Computed values

PBE gives cubic Ga<sub>4</sub>SbAs<sub>3</sub> [P-43m] a mixing enthalpy with respect to F-43m GaAs and F-43m GaSb of 24.64 meV/atom.